{"formula": "WRe", "sg": "Pm-3m", "case": "at 16 GPa", "xc": "PBE+SOC", "density of states within about 0.2 eV of the Fermi energy [states/eV per atom]": 0.808}